Computed values

crystal	symmetry	case	theory	remark	result
clean Cu(111) surface	-	tetrakis(ethylmethylamido)hafnium adsorbed on a full inhibitor layer of pyridine (bound by pyridine → C5H4N* + ½ H2; 4.7 per nm²), less one molecule per cell,, A = 1.48 nm² per cell	transition-state theory on r2SCAN+rVV10	not checked against measurements; with estimated vibrations	Arrhenius activation energy Ea,des for desorption of the intact molecule, T = 250 °C 1.02 eV; log10(A_des / s⁻¹) for molecular desorption at 250 °C 20.4; log10[k_des,mol (s⁻¹)] at 150 °C 8.2; log10[k_des,mol (s⁻¹)] at 250 °C 10.6; log10[k_des,mol (s⁻¹)] at 350 °C 12.1
β-Si3N4 (0001) facet functionalized with NH2 at 6.0/nm² and NH at 6.0/nm²	-	C atom (in C4H14N3Zr; bonded to 3 H and N; one of 4 alike) of the adsorbed product of the step N-Zr(NMe2)3* + NH3 → N-Zr(NH2)(NMe2)2* + HNMe2 (earlier: Zr(NMe2)4 binds at N-H and loses NMe2 as HNMe2), coverage = 0.67/nm2	r2SCAN+rVV10	the product may have lower forms	shortest C–H bond length 1.09 Å; d_max(C–H) 1.10 Å; internuclear distance of the carbon-nitrogen bond 1.45 Å; height above the topmost non-hydrogen atom of the adsorbate-free surface 2.8 Å
hydroxylated monoclinic HfO2(001), with 7.6 bridging OH per nm², after replacing 5.7 OH per nm² by Br	-	reaction OH(surface) + HBr(g) → Br(surface) + H2O(g), 1.05 nm² cell	rev-vdW-DF2//r2SCAN+rVV10	not checked against measurements	avg. reaction energy, zero to current coverage 0.09 eV; mean reaction energy between 3.8 nm⁻² and this coverage 0.28 eV
cyclo[CCH2CH2CHCCH2CH2CH]_ad + O_ad → cyclo[CCH2CH2CHCCHCH2CH]_ad + OH_ad on the (111) surface of Ir	-	-	harmonic transition-state theory on RPBE//rev-vdW-DF2	-	log10 of the forward rate constant in s⁻¹ at 200 °C, per site at unit coverages 1.1; log10 of the forward rate constant in s⁻¹ at 300 °C, per site at unit coverages 3.2; log10 of the forward rate constant in s⁻¹ at 400 °C, per site at unit coverages 4.7; log10 of the reverse reaction rate per site in s⁻¹ at unit coverages and 300 °C 2.2
Y–O bond cleavage in YCl2(H2O)-OY(OH)2(H2O) (a cluster model of Y2O3) by F⁻ in aqueous solution	-	3 added explicit waters, c(etchant) = 1 mol/L, via initial addition of the new group to the metal	ωB97M-V/C-PCM//B3LYP-D4	this method missed its lab check; includes the metal's uptake of water; the metal may hold too few waters; forms with a further bridge, which can be much lower, were left out	ΔG of the reactant complex vs. separated reactants (25 °C) -159.0 kJ mol⁻¹; Gibbs free energy of the first transition state (Y-F bond formation) relative to the separated reactants at 25 °C -132.9 kJ mol⁻¹; ΔG of the intermediate vs. separated reactants (bond intact, new ligand other than H2O on the metal, 25 °C) -175.7 kJ mol⁻¹; ΔG of TS2 vs. separated reactants (Y–O cleavage, 25 °C) -105.5 kJ mol⁻¹; free energy of the product complex with respect to the isolated reactants at 25 °C -113.7 kJ mol⁻¹
the fcc Rh(111) / 12.4 Si atoms per nm² / fcc Rh(111) junction	-	listed from the bottom up, close-packed rows parallel, the two leads twinned	r²SCAN	an idealized interface; a lower structure may exist	areal Bader charge density of the Si 14.6 e/nm²
first TS in the Si-O bond-breaking reaction of HF2⁻(aq) with the SiO2 model cluster Si(OSiH3)(OH)2-OSiH3	-	3 further explicit waters, etchant at 1 mol/L, associative path; at this point: Si-F forms and H transfer	B3LYP-D4/C-PCM	-	Si–O distance to the leaving group 1.675 Å; unsigned wavenumber of the imaginary mode 157 1/cm; Si-F distance (forming bond) 2.188 Å; attack angle relative to the bond to the leaving group 176 °
amorphous InGaZnO4	-	Zn atom (bonded to 4 O; 3.97 Å from the defect) at an O vacancy holding one H (charge +1; as H on metal; the missing O was bonded to 2 In, 1 Ga and 1 Zn; nearest metals In at 2.0 Å, Zn at 2.1 Å, Ga at 2.2 Å, In at 2.8 Å and Zn at 3.2 Å)	r²SCAN	not checked against measurements; a learned potential made the glass; without the cell's charged background, about 0.2 eV higher per unit of positive charge; with the core hole its sign may differ	initial-state zinc 1s core-electron binding energy minus its mean value in the film without defects 0.41 eV; initial-state Zn 1s core-level binding energy shift relative to the same atom in the defect-free structure 0.05 eV
OH-terminated α-cristobalite SiO2(101) bearing 4.9 single Si–OH groups per square nanometer	-	F atom (in C2F3O2; bonded to C; one of 3 alike) of the adsorbed product of the step OH* + CF3COOH → O2CCF3* + H2O, coverage = 0.61/nm2	r2SCAN on r2SCAN+rVV10 geometries	the product may have lower forms	Bader effective charge of fluorine in the ground state -0.66 e; final-state partial charge on F from Bader analysis, including the charge of the core hole 0.08 e; increase in the adsorbate's Bader electron population with the core hole (an overestimate of the charge transfer) 0.06; full span of initial-state F 1s XPS shifts within the set of like atoms (highest − lowest) 0.07 eV
wurtzite Al0.83Sc0.17N with compensating vacancies on 4.17% of the cation sites and compensating vacancies on 4.17% of the N sites	-	stress-free, one quasi-random Al38Sc8N46 cell, uniform polarization reversal through the layered hexagonal structure	DFT-LDA	not checked against measurements	energy barrier for polarization reversal 54.2 meV per formula unit; ΔE between final and initial polarization states, E_final − E_initial, with dopants kept on their original sites 0.8 meV per formula unit
tetragonal germanium oxide	-	diffusion of interstitial Na, path: the lowest for long-range travel along one line, charge +1	r²SCAN	not checked against measurements	diffusion energy barrier 0.24 eV; migration volume (positive if pressure raises the barrier) 0.8 Å³; dE_m/dε for in-plane biaxial strain, (001) plane (ε > 0 in tension) -39 meV/%; strain coefficient of the migration energy under uniaxial tension along [100] -10 meV/%
neutral Zn atom interacting with a neutral Ir atom in vacuum	-	head-on impact, CM-frame energies, lowest electronic state obtained	scalar-relativistic r2SCAN	not checked against measurements; lacks spin-orbit coupling, which matters here	r_min at 1 eV 1.894 Å; r_min at 3 eV 1.782 Å; r_min at 10 eV 1.595 Å; r_min at 30 eV 1.369 Å; r_min at 100 eV 1.109 Å
Al2Sc	Fd-3m	Sc on Al's site paired with one Al vacancy	r2SCAN + transition-state theory with r2SCAN vibrations	this method missed its lab check on diffusion in compounds	log10 Dd (Dd in cm²/s, diffusivity of the defect itself, T = 300 °C) -12.7
the aqueous oxidation of the Si-H bond of Si(OH)3-H by H2O2	-	3 further explicit waters, etchant at 1 mol/L, multistep oxidation	ωB97M-V/SMD//B3LYP-D4	this method missed its lab check	overall free-energy barrier ΔG‡ (25 °C, largest climb from the reactants or any earlier minimum) 128.3 kJ mol⁻¹; lg(k/s⁻¹) per bond from Eyring theory at 25 °C and c(etchant) = 1 mol/L -9.7; decimal logarithm of the second-order Eyring rate coefficient per bond in dm³ mol⁻¹ s⁻¹ at 25 °C and infinite dilution -9.7
the gas-phase dissociative electron attachment e⁻ + n-C4H10 → nPr + CH3⁻	-	parent molecule: butane	r2SCAN-D4//ωB97X-D3(BJ)	not checked against measurements	thermodynamic threshold energy at 0 K 3.51 eV
V_O near the SiO2/Si(110) interface	-	distance to interface 2 = 0.6 Å, in a-SiO2, Si coordination number 2	r²SCAN	one site in one model; one charge is only metastable; not converged with the cell's size; the same calculation in HSE06 missed its lab check	+2/+1 trap level above the silicon valence band edge -0.21 eV; +2/0 trap level above the silicon valence band edge -1.46 eV
amorphous In-Ga-Zn oxide (In:Ga:Zn = 3:1:1)	-	In atom (neighbours O at 2.14, 2.14, 2.15, 2.18 and 2.22 Å; nearest metal Zn at 3.02 Å; 4.5 Å from the defect) at an O vacancy (charge +1; the missing O was bonded to 3 In and 1 Zn; nearest metals In at 2.1 Å, In at 2.3 Å, Zn at 2.6 Å, In at 2.7 Å and Zn at 2.9 Å)	LAK on r2SCAN geometries	not checked against measurements; a learned potential made the glass; it may ionize in a larger cell; the isotropic part lacks core polarization; this form is never the stable one in HSE06	isotropic hyperfine parameter a for In-115 130 MHz; weakest principal hyperfine coupling to the indium-115 nucleus 129 MHz; middle eigenvalue of the In-115 hyperfine matrix (ordered by magnitude) 130 MHz; ¹¹⁵In HFCC (largest-magnitude principal component) 130 MHz
pristine (010) facet of Pnma NiSi (smallest lattice constant b)	-	intact adsorbed RuO4, coverage = 0.89/nm2	r2SCAN on r2SCAN+rVV10 geometries	the thin slab distorts; the surface is metastable, as it has a lower form; partly dissociated, with a bond stretched by over 18%; at best metastable, as a reacted form is lower	work function with the adsorbate present 5.61 eV
oxygen vacancy point defect in non-crystalline In2O3	-	realization no. 4 of the 180-atom cell, electron chemical potential at the CBM, atomic reference ½O2	HISS	a learned potential made the glass; not checked against measurements	E_f at the most stable site (q = +2) 1.99 eV
silicon nitride wet-etch step in which aqueous H3O⁺ breaks the Si-N bond of the model cluster Si(NHSiH3)(OH)2-NHSiH3 by acid hydrolysis	-	associative attack at 1 molar etchant, with 3 more water molecules included explicitly	ωB97M-V/SMD//B3LYP-D4	this method missed its lab check	ΔG of the reactant complex vs. separated reactants (25 °C) 23.1 kJ mol⁻¹; Gibbs free energy of the first transition state (Si-O bond formation) relative to the separated reactants at 25 °C 38.6 kJ mol⁻¹; G_rel of the 1st intermediate (adduct, T = 25 °C, referenced to separated reactants) 29.9 kJ mol⁻¹; Gibbs free energy of the second intermediate (adduct) relative to the separated reactants at 25 °C 46.5 kJ mol⁻¹; ΔG(separated reactants → adduct IM3) at 25 °C -6.7 kJ mol⁻¹; free energy of the product complex with respect to the isolated reactants at 25 °C -27.1 kJ mol⁻¹
a-Zr2Al2O7	-	reaction Al-O + HF → Al-F + H-O of one molecule with one Al-O bond, one representative site: d(Al–O) = 2 Å, attacked Al neighbors 6 O, leaving O neighbors 2 Al + 1 Zr, ∠Al–O–X = 98°, 126° from this bond	r2SCAN on r2SCAN+rVV10 geometries	the same calculation in r2SCAN+rVV10 missed its lab check on reaction energies; a learned potential made the glass; other bonds change too; the search is unsure in glasses with a metal; the molecule falls apart with no barrier	E(product) − E(empty glass) − E(free molecule) -0.32 eV
amorphous oxide with a metal composition of In:Ga:Zn = 1:3:6	-	Ga atom (bonded to 4 O; 3.54 Å from the defect) at an O vacancy holding one H (charge +1; as H on metal; the missing O was bonded to 2 Ga and 1 Zn; nearest metals Ga at 1.8 Å, Zn at 2.3 Å, Ga at 2.3 Å, Zn at 3.1 Å and Ga at 3.1 Å)	HSE06 on r2SCAN geometries	such values missed their lab check; a learned potential made the glass	NQCC C_Q for Ga-71 14.4 MHz
α-arsenic(III) selenide	-	substitutional Ge on the Se site, site 4e (2 × As, mean bond length 2.43 Å)	DD-RSH-CAM	-	transition level ε(2+/0) measured from the VBM 0.60 eV; transition level ε(2+/0) measured down from the CBM 1.59 eV
O vacancy near the nitrided SiO2/4H-SiC interface (polar faces)	-	depth 0.9 Å in a-SiO2 from interface 1, Si-face 4H-SiC(0001)/nitrided SiO2, site bound to 2 Si	HISS	one site in one model; a metastable level in HSE06; the same calculation in HSE06 missed its lab check	ε(+2/+1) − E_VBM, 4H-SiC 0.80 eV; ε(+1/0) − E_VBM, 4H-SiC 0.34 eV
NiAs-type CuSn	-	(0001) single crystal, transport along [11-20], fully diffuse surface scattering (p = 0)	r2SCAN + a Boltzmann size-effect model	not checked against measurements; its bulk resistivity comes from a calculation that missed its lab check	thin-film resistivity at 295 K and 5 nm thickness 16.1 μΩ·cm; thin-film resistivity at 295 K and 10 nm thickness 10.9 μΩ·cm; thin-film resistivity at 295 K and 20 nm thickness 8.04 μΩ·cm
vacancy-compensated Sc-doped Pca2₁ ZrO2, Sc on 6.25% of cation sites and vacancies on 1.56% of O sites	-	(001) film, in-plane biaxial strain +3%, a single quasi-random Zr30Sc2O63 configuration	r2SCAN+rVV10	-	mean BEC of Sc 3.94 e; mean BEC of Zr 5.34 e; mean BEC of O -2.67 e
beta-gallia	C2/m	Li in an interstitial position, defect charge +1, conc. 1E20 cm-3, w/o free-carrier scattering, directional avg.	PBEsol (partly with r2SCAN force constants) + T-matrix and Boltzmann transport	the same calculation in r2SCAN missed its lab check on dopants that give free carriers; the defect's scattering is probably a little low	lattice contribution to the thermal conductivity at 200 K 23.0 W/(m·K); lattice contribution to the thermal conductivity at 400 K 11.0 W/(m·K); lattice contribution to the thermal conductivity at 600 K 7.33 W/(m·K)
wurtzite cadmium(II) selenide	P63mc	Mo in an interstitial position	r2SCAN+rVV10	the spin is unsure; a lower state may be missing	number of unpaired electrons in the +3 charge state 3; number of unpaired electrons in the +2 charge state 4; number of unpaired electrons in the +1 charge state 5; on-site magnetic moment of Mo in the +3 charge state, integrated over the PAW sphere 2.61 Bohr magnetons; on-site magnetic moment of Mo in the +2 charge state, integrated over the PAW sphere 3.24 Bohr magnetons; on-site magnetic moment of Mo in the +1 charge state, integrated over the PAW sphere 3.74 Bohr magnetons
8L WS2 (AbA BcB CaC AbA BcB CaC AbA BcB stacking)	-	stacking listed bottom to top, anions in uppercase	DFT-LDA	not checked against measurements	valence-band maximum (VBM) vs. vacuum above the slab -5.395 eV; CBM energy referenced to the top-surface vacuum level -4.744 eV
H-covered Ge(001)-2×1	-	reaction SiHSiH3(g) + H* → SiH2(SiH3)* (insertion in a surface bond) at a surface Ge atom, 2.56 nm² cell	RPBE//r2SCAN+rVV10	not checked against measurements; a structure isn't fully relaxed	E(product) − E(separated reactants) -2.45 eV
wolfram	Im-3m	Ta solute–vacancy exchange jump into a neighboring W site, jump vector (0.5, 0.5, 0.5) in fractional coordinates, jump length 2.74 Å	RPBE	not checked against measurements	saddle-point energy relative to the initial state 1.53 eV
ZrCl4 on clean hexagonal La2O3(0001)	-	adsorbed without dissociation, 0.83/nm²	r2SCAN+rVV10	-	deformation energy of the surface 1.42 eV; adsorbate preparation energy 2.11 eV; interaction energy of the deformed adsorbate and surface -6.41 eV; non-local van der Waals contribution to the adsorption energy -0.52 eV; ΔZPE of adsorption 0.02 eV; harmonic wavenumber of the highest-frequency adsorbate mode 705 1/cm